Ta2Ag9Ni (P4/mmm), on the lattice of Ta2Pt9Ni / HSE06 / DOS within ~0.4 eV of EF 0.434 states/eV per atom / spin polarisation near the Fermi level -9.67 %